When CuAlTe2(110) (I-42d)/Na2Te(110) (Fm-3m), coincidence cell 2 is calculated with r2SCAN+rVV10 with HSE06 band edges, the valence band offset of CuAlTe2 with respect to Na2Te is 0.857 eV and the conduction band offset of CuAlTe2 with respect to Na2Te is 0.248 eV.
We ran r2SCAN+rVV10 with HSE06 band edges on RbF(100) (Fm-3m)/AlGaAs2(112) (P-4m2) [zincblende (110)], coincidence cell 3 and found that its valence band offset of RbF with respect to AlGaAs2 is -2.01 eV and its conduction band offset of RbF with respect to AlGaAs2 is 3.98 eV.
We ran r2SCAN+rVV10 with HSE06 band edges on SnF4(001) (I4/mmm)/CaS(100) (Fm-3m) and found that its valence band offset of SnF4 with respect to CaS is -5.19 eV and its conduction band offset of SnF4 with respect to CaS is -3.04 eV.
When Pnma BaBr2(100) on R-3c Al2O3(01-12), fit 3 is calculated with r2SCAN+rVV10 with HSE06 band edges, the valence band offset of BaBr2 with respect to Al2O3 is 0.918 eV and the conduction band offset of BaBr2 with respect to Al2O3 is -2.09 eV.